compound	symmetry	case	functional	remark	result
CH$_{3}$CH(CH$_{3}$)OH* dissociation to CH$_{3}$CH(CH$_{2}$)OH* + H* on PF$_{3}$/Mo(110) with 3.6 PF$_{3}$ species/nm²	-	1.12 nm² cell	harmonic transition-state theory on r2SCAN+rVV10//rev-vdW-DF2	the same calculation in rev-vdW-DF2 missed its lab check on clean surfaces' barriers; any barrier to entering the layer is left out; may be too fast, as any rise to the separated fragments isn't counted	log10 of the probability of reaction per impinging gas molecule at 300 °C, provided the layer does not block it 0.0
(OH + H)/Si(100)-(2×1) with one pair on every dimer and all pairs oriented alike along the row	-	band of the symmetric Si-C stretch of CH3 bonded to Si (mixed with the symmetric Si-O stretch of O bonded to two Si; one mode per cell) at the reacting site after the step O-H* + SiMe3(NMe2) → O-SiMe3* + HNMe2, 1.2 nm² cell	r2SCAN+rVV10	the product may have lower forms	average length of the bonds undergoing the stretching vibration 1.860 Å; Cartesian interatomic force constant along the bond 15.3 eV/Å²; fraction of the band's vibrational character from the assigned motion 61 %
CH$_{3}$OH* → CH$_{3}$* + OH* on Si/Ti-terminated Ti$_{5}$Si$_{3}$(0001)	-	-	RPBE//rev-vdW-DF2	not checked against measurements; the program warned about an electronic state	surface reaction energy ΔE, each adsorbate in its own cell -2.67 eV
4H-SiC	P63mc	C on Si's site next to Cl on C's site, on the hexagonal site of C and the quasi-cubic site of Si, net spin 0 μB at charge +3 and 1 μB at charge +2, in a metastable form at charge +2	HISS	such barriers missed their lab check, and real ones can be far lower	classical barrier for hole capture at charge state +2 (configuration-coordinate diagram) 0.27 eV; E$_{b}$ (Marcus), hole capture, q = +2 0.31 eV
free-standing (10$\bar{1}$1) La$_{2}$O$_{3}$ slab (hexagonal, P-3m1) comprising 6 cation layers	-	indexed on a 3.9 × 3.9 × 6.1 Å cell, 2×1 cell, with 3 H2O taken up on each face per 55 Å² cell	LDA on r2SCAN+rVV10 geometries	not checked against measurements	energy relative to bulk h-phase (P-3m1) and molecular H$_{2}$O at 0 K -131.1 meV per cation
2H-molybdenum disulphide	P6$_{3}$/mmc, #194	Nb$_{\mathrm{Mo}}$-Cl$_{\mathrm{S}}$ pair, 2H polytype, at the measured lattice, charge 0	r²SCAN	such values missed their lab check, which had only other elements	initial-state E$_{B}$(defective) − E$_{B}$(pristine) for S 2p, averaged over 2 atoms 4.1 Å from the defect center 0.06 eV; initial-state E$_{B}$(defective) − E$_{B}$(pristine) for Mo 3d, averaged over 2 atoms 4.1 Å from the defect center -0.12 eV
gaseous SiBrI3	-	name: bromotriiodosilane	binary-encounter-Bethe (BEB) theory on G0W0 levels//ωB97X-D3(BJ)	not checked against measurements	electron-impact total ionization cross section (TICS) at 10 eV 0.0860 Å²; electron-impact total ionization cross section (TICS) at 12 eV 2.26 Å²; electron-impact total ionization cross section (TICS) at 15 eV 6.76 Å²; electron-impact total ionization cross section (TICS) at 20 eV 12.9 Å²; electron-impact total ionization cross section (TICS) at 30 eV 19.9 Å²; electron-impact total ionization cross section (TICS) at 50 eV 23.6 Å²
wurtzite aluminum nitride	-	N$_{\mathrm{i}}$-Zr$_{\mathrm{Al}}$ pair, charge -1, spin 1/2, about C1 symmetry, nucleus: N with 2 Al at 1.78 to 1.89 Å and 1 Zr at 2.04 Å, part of the defect and with the most spin	DD-PBE0 on HSE06 geometries	this charge is never the stable one	a$_{iso}$(¹⁴N) 26.3 MHz; ¹⁴N dipolar HFCC A$_{dip}$ (A∥ = A$_{iso}$ + 2A_dip) 21.1 MHz; e²Qq/h (¹⁴N) 3.33 MHz; net unpaired spin inside the atomic Voronoi polyhedron 0.419 electrons
hexagonal palladium silicide (Pd$_{2}$Si)	P$\bar{6}$2m, #189	Ag impurity, rich limits set by the pure elements or spontaneous vacancies, ignoring other compounds	optB86b-vdW on r2SCAN geometries	the same calculation in r2SCAN missed its lab check	equilibrium activation energy Q for diffusion via Pd vacancies in the Pd-rich limit, measured from its lowest-energy site 3.94 eV; Si-rich equilibrium activation enthalpy of diffusion via V_Pd, with its most stable site as the zero of energy 1.91 eV
the reaction Zn(C2H5)* + PtF6* → Zn(C2H5)F* + PtF5* on Pt(111)	-	-	r2SCAN+rVV10//rev-vdW-DF2	the same calculation in rev-vdW-DF2 missed its lab check; the path may rise further; a lower minimum lies just before the saddle; only an estimate, as no saddle converged; further bonds break past the saddle; the top lies below the separated reactants or products	activation barrier from reactants adsorbed at infinite separation -0.64 eV
Ir(111) with one fcc-bound O atom per four top-layer Ir atoms (2×2 periodicity)	-	O atom (bonded to C, and to 2 Ir of the surface) of intact adsorbed HCHO, coverage 0.98 per nm²	r2SCAN ΔSCF on r2SCAN+rVV10 geometries	not checked against measurements; at best metastable, as a reacted form is lower	ΔBE(O 1s) vs. O bonded to C in HCHO(g) (adsorbate-free surface work function Φ added) -3.28 eV; O 1s BE shift, initial-state part (adsorbate-free surface WF added, reference: O bonded to C in gas-phase HCHO) 2.01 eV; O 1s BE shift due to final-state effects, referenced to O bound to C in HCHO vapor (WF of the adsorbate-free surface added to the BE) -5.29 eV
surface reaction CH$_{3}$NCH$_{2}$CH(CH$_{3}$)O* → CH$_{3}$CHCH$_{2}$NCH$_{3}$* + O* over θ-CuAl$_{2}$(101) (Al/Cu termination)	-	-	harmonic transition-state theory on optB88-vdW//rev-vdW-DF2	the same calculation in rev-vdW-DF2 missed its lab check on barriers	decadic logarithm of the forward rate coefficient in s⁻¹ at 200 °C 5.2; decadic logarithm of the forward rate coefficient in s⁻¹ at 300 °C 6.7; decadic logarithm of the forward rate coefficient in s⁻¹ at 400 °C 7.7
N-for-O substitution with extra F near the interface of a-SiO$_{2}$ capping a-InGaZnO$_{4}$ (model 2)	-	3.5 Å into the amorphous InGaZnO4 from interface 1	HSE06	one site in one model; the glass itself may hold the carrier; includes a wider rearrangement of the stack; an unsure charge correction; its depth differs with its charge; this method missed its lab check	(+4/-2) charge transition level above the a-InGaZnO$_{4}$ VBM 2.29 eV
otherwise clean GaN(10-10), with one In atom in the nearest like top site that isn't bonded to the site	-	reaction CH3* + H* → CH4(g) (recombinative desorption) at two bonded surface atoms (Ga-CH3 and N-H), 1.32 nm² cell	transition-state theory on ωB97M-V//r2SCAN+rVV10	r2SCAN+rVV10 missed its lab check on barriers	lg(k/s⁻¹) at 700 °C 0.2; lg(k/s⁻¹) at 900 °C 2.5; lg(k/s⁻¹) at 1100 °C 4.0
amorphous oxide of In and Ga in the atomic ratio 3:1	-	O atom (bonded to 1 In and 2 Ga at 1.84 to 2.12 Å), defect-free, quenched sample 5	HSE06 on r2SCAN geometries	such values missed their lab check; a learned potential made the glass	¹⁷O C_Q 5.62 MHz
hydrogenated amorphous silicon, with 10% H (modelled as H12Si108)	-	one Kr atom, at one cell's bottleneck, in a ring of 11 Si atoms, centred 1.74 Å from the nearest atom of the undisturbed glass, closest contact Kr to H 2.46 Å, at the transition state	r2SCAN+rVV10	a learned potential made the glass; bonds of the glass change	ω$_{harm}$ of the guest (highest mode, fixed host) 180 1/cm; 2nd highest guest harmonic frequency in the frozen-host approximation 140 1/cm
gas-phase ligand exchange Rh(Me-amd)(CO)2 + SiH3N(CH3)2 → Rh(N(CH3)2)(CO)2 + SiH3N(C(CH3)(NCH3))(CH3)	-	Me-amd: N,N'-dimethylacetamidinate	PBE0-D3(BJ)//ωB97X-D3(BJ)	not checked against measurements	ΔH$_{TS}$ (298 K, singlet, step 1 of 2, vs. separated reactants) 17.2 kJ mol⁻¹
amorphous multicomponent oxide with In, Ga and Zn cations in a mole ratio of 2:1:2	-	O atom (bonded to 3 In and 1 Ga; to 4 In without the defect; 3.46 Å from the defect) at an O vacancy holding two H (charge 0; as two H on metals; the missing O was bonded to 1 In, 1 Ga and 1 Zn; nearest metals Ga at 1.7 Å, Zn at 2.1 Å, In at 2.2 Å, Zn at 3.4 Å and Ga at 3.5 Å)	r²SCAN	not checked against measurements; a learned potential made the glass; with the core hole its sign may differ	initial-state O 1s core-level shift (CLS) from the mean O binding energy in the defect-free film -0.22 eV; ΔE$_{B}$(O 1s, initial state) with respect to the same site in the defect-free cell -0.10 eV
amorphous multicomponent oxide with In, Ga and Zn cations in a mole ratio of 4:1:1	-	In atom (bonded to 6 O at 2.06 to 2.36 Å), defect-free, quenched sample 6	HSE06 on r2SCAN geometries	such values missed their lab check, which had only other elements; a learned potential made the glass	¹¹⁵In NQCC (C_Q) 102 MHz
cubic Ga$_{3}$AlP$_{4}$	P$\bar{4}$3m, #215	K$_{\mathrm{i}}$ defect, an ordered alloy	r²SCAN	this charge state isn't settled	Bader charge on K for defect charge state q = -1 0.71 e
CH2CCH2 adsorbed on Hf/N-terminated HfN(100)	-	-	RPBE//rev-vdW-DF2	the same calculation in rev-vdW-DF2 missed its lab check on binding energies	harmonic ΔG$_{ads}$ at 200 °C, 10 Pa 0.02 eV; harmonic ΔG$_{ads}$ at 300 °C, 10 Pa 0.28 eV; harmonic ΔG$_{ads}$ at 400 °C, 10 Pa 0.55 eV
hydroxylated (101) face of α-cristobalite SiO$_{2}$ with 4.9 OH nm⁻² present as single silanols	-	band of the O-H stretch of OH bonded to Hf and Si (one mode per cell) at the reacting site before the step O-HfCl2(OH)* + H2O → O-HfCl(OH)2* + HCl (earlier: HfCl4 binds at O-H and loses Cl as HCl, then H2O replaces the grafted group's Cl with OH, releasing HCl), 1.6 nm² cell	r2SCAN+rVV10	such values missed their lab check in r2SCAN+rVV10	ω$_{harm}$ 3700 1/cm; Morse estimate of the anharmonic vibrational wave number 3511 1/cm; vibrational wavenumber in the harmonic approximation with hydrogen exchanged for deuterium 2693 1/cm
gaseous Ru(N(CH3)2)F4	-	-	ωB97X-D3(BJ)	-	μ$_{tot}$ 6.29 D
α-gallium nitride	-	H$_{\mathrm{i}}$-Fe$_{\mathrm{Ga}}$ pair, in its lowest form at each charge	r²SCAN	not checked against measurements	relaxation volume of the defect with charge 0 7.3 Å^3; formation energy sensitivity to equibiaxial tensile strain in the (001) plane for the defect with charge 0, ∂E$_{form}$/∂ε -151 meV/%; strain sensitivity of the defect formation energy under [100] uniaxial tensile stress, signed minimum over orientations (q = 0) -65 meV/%; highest slope of formation energy vs. tensile strain among defect orientations, uniaxial stress along [100], charge 0 -24 meV/%
clean Ti-terminated TiN(111) surface with an adsorbed Nb_5 cluster	-	lowest form found, unreacted with the surface	PBEsol	the same calculation in r2SCAN+rVV10 missed its lab check; includes a change of the slab's own moment; the program warned about an electronic state; the slab's magnetism may be an artefact	mean adsorption energy per atom relative to free atoms (positive = exothermic) 6.96 eV
SiH$_{3}$SiH$_{2}$ adsorbed on Rh(211) precovered with 1.7 hfac per nm²	-	1.78 nm² cell, hfac: hexafluoroacetylacetonate	rev-vdW-DF2	the layer rearranges into a higher form than its reference, and a lower one may exist; an adsorbate has partly split; an adsorbed state may be short-lived; the layer has a lower arrangement that the search missed; the search may have missed a lower arrangement of the layer	net Bader charge of the adsorbate 1.02 e; adsorption-induced work function change -0.12 eV; highest adsorbate normal-mode frequency (harmonic approximation) 2158 1/cm
amorphous oxide of In and Ga in the atomic ratio 1:2	-	12 O atoms (those within 4 Å of the defect) at an O vacancy (charge +2; the missing O was bonded to 3 Ga; nearest metals Ga at 1.9 Å, Ga at 2.1 Å, Ga at 2.4 Å, Ga at 3.1 Å and In at 3.3 Å)	r²SCAN	not checked against measurements; a learned potential made the glass; without the cell's charged background, about 0.2 eV higher per unit of positive charge	average initial-state O 1s BE shift vs. the same atoms in the defect-free cell 0.20 eV
hexagonal tantalum diboride (TaB$_{2}$)	P6/mmm, #191	K diffusing by the vacancy mechanism, on Ta's site, paired with a vacancy of Ta	PBEsol on r2SCAN geometries	not checked against measurements	E$_{b}$(solute–vacancy), with E$_{b}$ > 0 for attraction -0.02 eV
tetragonal niobium trialuminide (NbAl$_{3}$)	I4/mmm, #139	K$_{\mathrm{Al}}$ defect, the lowest of the inequivalent sites	PBEsol on r2SCAN geometries	not checked against measurements	heat of solution of potassium (references: bulk K and bulk Al) 5.19 eV
aqueous [Mo(C2H4NO2)(OH)3(H2O)]	-	distorted octahedral, triplet, ligand bound by 1 amine N and 1 carboxyl O; ligand, in any protonation state: glycinate	B3LYP-D4/C-PCM with no outer waters	-	internuclear distance between the most positively charged H and the O bonded to it 0.972 Å; zero-point vibrational energy (ZPVE) 352.8 kJ mol⁻¹; coordination number of Mo 6
In_Ga-doped α-Ga$_{2}$O$_{3}$ (R-3c) at 6.25% Ga-site occupancy (2.6×10^21 cm^-3)	-	periodic array of neutral dopants, at the undoped r2SCAN lattice, no spin-orbit coupling	r²SCAN	not checked against measurements	CB group velocity divided by that of the pristine host, corrected for supercell folding and taken at the level one electron per impurity atom would reach 1; spectral weight of the unfolded conduction band at the level corresponding to one electron per dopant 98 %; contribution of indium orbitals to the conduction band at the hypothetical Fermi surface for one electron per dopant 5.9 %; projected weight of the undoped conduction band on the atom to be replaced, at the level one electron per dopant would reach 3.2 %
O vacancy with added H near the interface of SiO$_{2}$ on Si$_{0.75}$Ge$_{0.25}$(001) strained to Si	-	0.4 Å into the amorphous SiO2 from interface 1	HSE06	one site in one model; its rebonding leaves an atom further out short of a bond	integrated spin density in charge state -1 0.00 Bohr magnetons; shortest bond distance from the H atom, to a neighbouring Si, charge state -1 1.475 Å; IAO charge of the H atom, charge state -1 -0.13 e